DFT results

[GGA-PBEsol] Co3Cu4 (R-3m), +3% biaxial strain in the (0001) plane: volume = 11.4 Å³ per atom